Simulation summary

transition-state theory on r2SCAN+rVV10 (no better than guessing on published processes) run on clean molybdenum (110) versus OH-terminated amorphous SiO2 (4.1 OH/nm²), initial uptake of MoCl5 after the inhibitor ethanol (100 Pa; a layer with a one-molecule gap in each cell wherever it stays), precursor at 10 Pa (remark: this method missed its lab check on sticking probabilities; first steps on ideal surfaces, not a film's selectivity; one patch of a glass that a learned potential made; the slab has a lower form; this approach missed its lab check on selectivity; uptake on Mo(110) is rough) finished: log10 of the uptake rate ratio of Mo(110) to SiO2 at 250 °C = 1.0